DFT results

Task: estimate the DFT-r2SCAN result for orthorhombic Ta2CoB2 (Immm).
Answer: bulk modulus K 287 GPa